[r2SCAN meta-GGA] tetragonal AlRuCoSi (P4/nmm): shear modulus = 131 GPa, elastic modulus = 331 GPa